Calculated properties

Compound  Space group  Method  Formation energy [eV per atom]
monoclinic BiVO2(SeO3)2  P21/c  PBE+D3  -1.36